Simulation summary

According to the RPA on formation and cohesion (on r²SCAN's orbitals), RuAl12 in Im-3 has an atomisation energy per atom within the random phase approximation (RPA) of 3.67 eV per atom and a RPA formation energy of -0.194 eV per atom.

According to DFT-HSE06, NaCl-type BaTe has a calculated smallest direct band-gap energy Eg,dir of 2.71 eV.

At the diffusion Monte Carlo on cohesion (with LDA's fixed nodes) level, chalcopyrite-type LiPN2 shows a cohesive energy E_coh from diffusion quantum Monte Carlo of 4.60 eV per atom.

At the PBEsol+DMFT at 600 K level, the barium manganese oxide BaMn2O4 in Pbcn (double counting: following, bands: pbesol, kelvin: 600) shows a magnetic-ion contribution to the states at the poorer edge of the DMFT gap (0 if there is no gap or a wide band sets it) of 61 %.

According to DFT-r2SCAN, the strontium magnesium phosphide SrMg2P2 in P-3m1 has a magnetic moment per atom of 0.00 μB/atom.

Measurements on MnO2 (P42/mnm) find a bulk modulus of 260 GPa (pyrolusite, isothermal). At the DFT-PBEsol level, rutile MnO2 shows an incompressibility of 243 GPa.

At the DFT-r2SCAN level, a (107)-oriented surface of Fe3Ir2 intermetallic in I4/mmm shows a surface formation energy of 2.49 J m⁻².

At the r²SCAN+U level, TiFeBiSrO6 in R3 shows a calculated E_gap of 2.71 eV.

According to DFT-r2SCAN, Sc4IrAl3 intermetallic in Pmmm has a shear modulus of 51 GPa and a Young's modulus (Y) of 131 GPa.

At the DFT-r2SCAN level, the scandium iridium oxide Sc3IrO in Cmcm shows a formation energy of -1.78 eV per atom.

According to DFT-r2SCAN, a (110)-oriented surface of Zn2TeS in I-42d has a surface formation energy of 0.38 J m⁻².

According to DFT-r2SCAN, a (110)-oriented surface of lead telluride Pb8Te in I4/mmm (remark: perhaps lowered by a distortion) has a surface formation energy of 0.26 J m⁻².

At the DFT-r2SCAN level, a (130)-oriented surface of potassium copper hafnium sulfide KCuHfS3 in Cmcm shows a surface formation energy of 0.43 J m⁻².

At the r²SCAN+DMFT at 600 K with a fixed double counting level, the titanium nickel arsenide Ti3Ni4As4 in Immm (double counting: fixed, bands: r2scan, kelvin: 600) shows a magnetic-ion contribution to the states at the poorer edge of the DMFT gap (0 if there is no gap or a wide band sets it) of 0.00 %.

At the DFT-r2SCAN level, a (111)-oriented surface of yttrium nickel silicide Y3Ni2Si2 in Pbcm shows an electron work function of 3.05 eV.

According to DFT-HSE06, alpha-BaTiP2O8 has a calculated smallest direct band-gap energy Eg,dir of 4.49 eV.

At the diffusion Monte Carlo on cohesion (with LDA's fixed nodes, against r²SCAN) level, Zr3SiO8 in I-42m shows a ΔE_coh (DMC − DFT) of 0.08 eV per atom.

According to DFT-r2SCAN, TiTa4 intermetallic in R-3m (remark: the magnetic order is undecided) has a largest atom-resolved magnetic moment of 0.33 Bohr magnetons, a saturation magnetization of 0.06 T, an absolute value of the spin polarization at EF of 4 % and a ferromagnetic stabilization energy relative to the lowest competing magnetic order of 3 meV per magnetic atom.

At the DFT-HSE06 level, the lithium calcium antimonide LiCaSb in F-43m shows a calculated smallest direct band-gap energy Eg,dir of 2.68 eV.

At the DFT-r2SCAN level, Sc2C3N6 in R-3c shows a crystallographic density Dx of 2.35 g/cm³, an energy relative to competing phases of -67 meV atom⁻¹ and an E_coh of 6.28 eV per atom.

At the DFT-r2SCAN level, a (110)-oriented surface of calcium nitride CaN2 in I4/mmm shows an electron work function of 2.13 eV.

At the r²SCAN+U level, the nickel vanadium oxide NiVO4 in C2/m shows a formation energy of -1.70 eV per atom.

At the r²SCAN+DMFT at 600 K level, the titanium vanadium oxide Ti2VO4 in C222_1 (double counting: following, bands: r2scan, kelvin: 600) shows a magnetic-ion contribution to the states at the poorer edge of the DMFT gap (0 if there is no gap or a wide band sets it) of 0.00 %.

According to r²SCAN+rVV10, In2TeSe in P-6m2 has a shear modulus of 14 GPa and a Young's modulus (Y) of 36 GPa.